{"formula": "monoclinic CdCu2GeTe2S2", "sg": "C2", "xc": "a calculation of effective masses (r²SCAN on HSE06's structure, without spin-orbit coupling)", "average hole effective mass [mₑ]": 0.63, "hole effective mass in the lightest direction [mₑ]": 0.40, "effective hole mass m_h* along the direction of largest mass [mₑ]": 1.67, "density of states effective mass of holes m_dh [mₑ]": 0.91, "splitting between the top two valence bands at the VBM [eV]": 0.05, "minimum splitting between the top two valence bands near the VBM [eV]": 0.02}
{"formula": "chalcopyrite cadmium tin phosphide", "sg": "I-42d", "xc": "r²SCAN, without spin-orbit coupling, averaged at 300 K, over all directions", "average hole effective mass [mₑ]": 0.40}